DFT results

* underdense amorphous InGaZnO4 of density 5.53 g/cm³, O atom (bonded to 1 In and 2 Ga; 2.64 Å from the defect) at an O vacancy holding one H (charge +1; as H on metal; the missing O was bonded to 2 In and 1 Ga; nearest metals Ga at 2.0 Å, In at 2.1 Å, In at 2.7 Å, Ga at 3.0 Å and Zn at 3.3 Å): LAK on r2SCAN geometries (remark: such values missed their lab check; a learned potential made the glass) ¹⁷O quadrupole coupling constant (C_Q) 4.67 MHz
* slab model of the orthorhombic Pca21 HfO2 (010) surface (free-standing, 6 cation layers), polar axis along c, 2 O replaced by NH on each surface per 26 Å² cell: HSE06 on r2SCAN+rVV10 geometries (remark: not checked against measurements) specific surface energy (mean of both faces, relative to the crystal and free NH3 and H2O at 0 K) 2.94 J/m2, E − E_ref (ref.: bulk monoclinic P21/c with isolated NH3 and H2O at 0 K) 877.4 meV per cation, parent-crystal ΔE vs. bulk monoclinic (P21/c) 72.4 meV per cation, formation energy per NH replacing one O of the pristine slab, using NH3 and producing H2O (negative if favorable) 0.831 eV
* HfO2:Y (Pca2₁, 6.25% cation-site substitution, 1.56% of O sites vacant for charge balance), (111) film, equibiaxial strain -3%, one SQS realization, cell contents Hf30Y2O63: r2SCAN+rVV10 ρ 10.478 g/cm^3, effective polar phonon frequency 318 cm⁻¹
* OH-terminated amorphous TiO2 (4.1 OH nm⁻²), reaction [C6H6N]* + MoO2Cl2 → Cl* + [C6H6N]MoO2Cl at a full inhibitor layer of aniline (bound by aniline + OH* → C6H6N* + H2O; 2.7 per nm²), supercell area of 1.46 nm²: r2SCAN+rVV10 (remark: not checked against measurements; one patch of a glass that a learned potential made) reaction energy to the adsorbed products, relative to the separated reactants -1.18 eV, ΔE_rxn (separated reactants → separated products) -0.08 eV
* the reaction RuF5(g) + 5/2 H2O(g) → Ru(s) + 5/4 O2(g) + 5 HF(g): rev-vdW-DF2 (remark: this method missed its lab check, putting depositions too far uphill) reaction energy (electronic) 1.67 eV, free energy of reaction, ΔG_r, at 200 °C and a partial pressure of 1 bar for each gas -0.10 eV, free energy of reaction, ΔG_r, at 300 °C and a partial pressure of 1 bar for each gas -0.43 eV, free energy of reaction, ΔG_r, at 400 °C and a partial pressure of 1 bar for each gas -0.77 eV
* RuB2 (Pmmn), r2SCAN structure, axes a < c < b: PBEsol + Boltzmann transport with a constant mean free path (remark: not checked against measurements) relative resistivity change in a transverse magnetic field (orbital effect, averaged over three axes, B times mean free path of 100 T nm) 0.58 %, relative resistivity change in a transverse magnetic field (orbital effect, averaged over three axes, B times mean free path of 1000 T nm) 25 %, three-axis-averaged longitudinal orbital magnetoresistance at Bλ = 100 T·nm 0.16 %, three-axis-averaged longitudinal orbital magnetoresistance at Bλ = 1000 T·nm 4.9 %
* one Co atom on free-standing monolayer 1H-WSe2 with a vacancy of one W and all its six Se neighbours, where it lands, in a periodic sheet of 74 atoms: r2SCAN+rVV10 absolute HOMO level on the vacuum scale, atom side -5.35 eV, E_LUMO vs. vacuum level on the side with the atom -5.09 eV
* the gas-phase addition RuO4 + SiH2Cl2 → RuO3(SiH2ClO)Cl: transition-state theory with Eckart tunneling on PW6B95-D3(BJ)//ωB97X-D3(BJ) (remark: not checked against measurements; may be far slower at low pressure) log₁₀ of the rate coefficient in cm³ molecule⁻¹ s⁻¹ at 100 °C in the high-pressure limit -29.2, log₁₀ of the rate coefficient in cm³ molecule⁻¹ s⁻¹ at 200 °C in the high-pressure limit -25.9, log₁₀ of the rate coefficient in cm³ molecule⁻¹ s⁻¹ at 300 °C in the high-pressure limit -23.8, log₁₀ of the rate coefficient in cm³ molecule⁻¹ s⁻¹ at 400 °C in the high-pressure limit -22.3
* amorphous phase of In-Ga-Zn-O with 2:2:1 cation stoichiometry, In atom (bonded to 5 O at 2.07 to 2.29 Å), undefected host, quenched structure no. 2: LAK on r2SCAN geometries (remark: such values missed their lab check, which had only other elements; a learned potential made the glass) ¹¹⁵In nuclear quadrupole coupling constant (C_Q) -216 MHz
* Si-terminated MnP-type NiSi(001) with one adsorbed O atom per cell, cut with its top layer 0.59 Å above the next (Ni) layer, 103 Å² surface cell: r2SCAN (remark: not checked against measurements; the bare face reconstructs in this cell; includes a change of the whole surface's reconstruction) k∥-conserving fraction of electron reflection 0.43, interband reflection fraction for electrons 0.46
* the reaction CH3C(CH2)OH* → CH3C(CH)OH* + H* on Co/Si-terminated CoSi2(110): r2SCAN+rVV10//rev-vdW-DF2 (remark: the same calculation in rev-vdW-DF2 missed its lab check) energy barrier for the surface reaction from the adsorbed initial state 0.89 eV, E_TS − E(gas-phase reactant) -0.62 eV
* Pb-substituted m-phase HfO2 (P21/c) with a Pb cation fraction of 3.12% and a compensating O-vacancy fraction of 1.56%, relaxed lattice parameters and positions (zero stress), one Hf31PbO63 SQS, no configurational averaging: r2SCAN+rVV10 (remark: not checked against measurements) energy relative to the polar o-phase (Pca2_1) -29.4 meV per formula unit
* alpha-Al2O3 (R-3c), Ga migration by the interstitial mechanism, path: the lowest for long-range travel, charge +1: HSE06 (remark: a rival form or path lies close; not checked against measurements) migration volume ΔV_m = ∂E_m/∂P -0.5 Å^3, strain derivative of the migration barrier for biaxial strain in the (001) plane (tensile positive) 23 meV/%, lowest (signed) strain coefficient of the migration energy among orientations, under uniaxial tension along [100] -49 meV/%, max. dE_m/dε over orientations (uniaxial stress ∥ [100], tensile ε > 0) 50 meV/%
* zinc-blende GeSi (F-43m, No. 216), W dopant on a Si site (WSi): r2SCAN net atomic charge of W from Bader analysis, defect charge state 0 0.55 e
* an isolated pair of neutral He and Cu atoms, lowest electronic state found, the interaction energy over the bare nuclei's repulsion: scalar-relativistic r2SCAN (remark: not checked against measurements) screening function at an interatomic distance of 0.6 Å 0.0504, screening function at an interatomic distance of 0.7 Å 0.0346, screening function at an interatomic distance of 0.8 Å 0.0234, screening function at an interatomic distance of 0.9 Å 0.0154, screening function at an interatomic distance of 1 Å 0.0101, screening function at an interatomic distance of 1.1 Å 0.00656
* GaN (P63mc, No. 186), Be replacing Ga at the I_2 fault, (0001) plane,, charge state -1: r2SCAN (remark: not checked against measurements) dopant segregation energy at the site closest to the fault plane, taken from the side of the polar fault with the lower dopant energy, negative values meaning segregation is favored 0.091 eV, dopant segregation energy at the most favorable site near the fault, taken from the side of the polar fault with the lower dopant energy, negative values meaning segregation is favored 0.010 eV
* the gas-phase dissociative electron attachment e⁻ + LuMe3 → LuMe2 + CH3⁻: B2GP-PLYP-D3(BJ)//ωB97X-D3(BJ) (remark: not checked against measurements) E_th (thermochemical, 0 K) 2.78 eV
* gas-phase dissociative electron attachment e⁻ + ZrCp(NMe2) → ZrCp + NMe2⁻: PBE0-D3(BJ)//ωB97X-D3(BJ) (remark: not checked against measurements; a ground state's spin is unsure) E_th (thermochemical, 0 K) 3.24 eV
* solution-phase equilibrium C2H2N3⁻ + [Sn(H2O)5]²⁺ ⇌ [Sn(C2H3N3)(OH)(H2O)2]⁺ + 2 H2O (solvent: water), ligand, in any protonation state: 1,2,4-triazole: ωB97M-V/SMD//B3LYP-D4 with 12 explicit outer waters (remark: this method missed its lab check; the method's mean absolute error on like measurements is 1.8 log units) log stability constant (log₁₀ K) at 25 °C 7.8, standard reaction Gibbs energy at 25 °C -44.6 kJ/mol
* 4H-SiC (P63mc), Sr on C's site, on the 2a site with 4 Si neighbours at a mean 1.89 Å: r2SCAN with HSE06 band edges (remark: a lower state may be missing; an unsure finite-size correction) zero-phonon energy for hole capture at a centre of charge +2 1.64 eV, E_rel (h⁺ capture at q = +2) 0.30 eV, ⟨ħω⟩ (h⁺ capture, initial q = +2) 81 meV, lower-bound estimate of the Huang–Rhys parameter S for hole trapping in charge state +2 3.7, classical hole capture barrier (q = +2) 1.51 eV, emission FWHM at 300 K for hole capture in charge state +2 0.38 eV
* elementary step SiF4* → SiF3* + F* at the Si/Ti-terminated (0001) surface of Ti5Si3: optB88-vdW//rev-vdW-DF2 (remark: not checked against measurements; the program warned about an electronic state) reaction energy E_rxn, non-interacting separate adsorbates -1.46 eV
* gaseous Mg(CF3)Cl: PBE0-D3(BJ) Mg-C bond distance, center to ligand 2.133 Å, Mg-Cl bond distance, center to ligand 2.172 Å, intrinsic atomic orbital partial charge on the central magnesium 1.50 e, QTAIM charge on the central Mg 1.65 e
* Ti3SiC2 (P63/mmc, No. 194), vacancy-mediated Al diffusion, Si-site substitutional–vacancy pair, vacancy also on the Si site: RPBE on r2SCAN geometries (remark: the same calculation in r2SCAN missed its lab check) Q at fixed vacancy concentration 1.01 eV
* near-interfacial V_O defect containing 2 added H atoms, a-Al2O3 on a-InGaZn4O7, at a depth of 0.2 Å in amorphous Al2O3 from interface 1: HISS (remark: one site in one model; a metastable level in HSE06; the same calculation in HSE06 missed its lab check) (+1/0) charge transition level above the VBM of amorphous InGaZn4O7 0.86 eV
* gas-phase dissociative ionization e⁻ + GaMe2(OH2) → GaMe2 + H2O⁺ + 2 e⁻: PBE0-D3(BJ)//ωB97X-D3(BJ) (remark: not checked against measurements) E_th (thermochemical, 0 K) 12.69 eV
* wurtzite AlN (P63mc), B on N's site, charge -2, no free-carrier scattering, 1e20 defects/cm³: PBEsol (partly with r2SCAN force constants) + T-matrix and Boltzmann transport (remark: the same calculation in r2SCAN missed its lab check on dopants that give free carriers; the defect's scattering is probably a little low; the change in the bonds probably reaches beyond the atoms calculated) κ_L (⊥ c, 300 K) 166 W/m·K, phonon thermal conductivity parallel to the c-axis at T = 300 K 154 W/m·K
* reaction Ir(EtCp)(cod)* → Ir(cyclo[C(CHCH3)CHCHCHCH])(cod)* + H* on Ir(111), cod: 1,5-cyclooctadiene: harmonic transition-state theory on RPBE//rev-vdW-DF2 (remark: the reactant is unbound in this method, so this means little) decadic logarithm of the forward rate coefficient in s⁻¹ at 200 °C 2.7, decadic logarithm of the forward rate coefficient in s⁻¹ at 300 °C 4.4, decadic logarithm of the forward rate coefficient in s⁻¹ at 400 °C 5.7
* unsupported (001) nanosheet comprising 6 cationic layers of t-Hf0.5Zr0.5O2 (P42/nmc), indexing cell: 3.6 × 3.6 × 5.2 Å, cation order: alternating Hf/Zr planes, HCl coverage: 2 per 26 Å² cell on each face: one-shot HSE06 on r2SCAN+rVV10 orbitals and geometries (remark: not checked against measurements) specific surface energy (mean of both faces, relative to the crystal and free HCl at 0 K) -0.08 J/m2, relative energy ΔE taking the bulk m-phase (P21/c) and isolated HCl at 0 K as zero 105.3 meV per cation, parent-crystal ΔE vs. bulk monoclinic (P21/c) 125.5 meV per cation, energy of adsorption on the initially bare film, per HCl (negative when energetically favoured) -1.099 eV
* bare, unpassivated (110) RuAl, C atom (bonded to H and 2 C, and to Ru of the surface; one of 4 alike) of intact adsorbed CpH, adsorption density 1.00 nm⁻²: RPBE ΔSCF on r2SCAN+rVV10 geometries (remark: its lab check passed, but had no case like this) C 1s XPS peak position on a Fermi-referenced binding-energy scale calibrated with one measured line 283.75 eV
* gas-phase reaction Mo(EtCp)(CO)2(NO) + H2 → MoH(CO)2(NO) + EtCpH: CCSD(T)//PBE0-D3(BJ) (remark: not checked against measurements; the saddle lies below the separated products; oxidative addition wasn't searched) enthalpy of activation, ΔH‡, at T = 298 K for a single step, with separated reactants as the zero of enthalpy 254.1 kJ/mol
* gas-phase DEA reaction ReF5 + e⁻ → ReF4 + F⁻: B2GP-PLYP-D3(BJ)//ωB97X-D3(BJ) (remark: not checked against measurements) E_th (thermochemical, 0 K) 0.71 eV
* Ti (P63/mmc), dissolved Co: PBEsol on r2SCAN geometries (remark: the same calculation in r2SCAN missed its lab check on differences between solutes; this route is in doubt) equilibrium activation enthalpy of vacancy-assisted diffusion, with its most stable site as the zero of energy 2.83 eV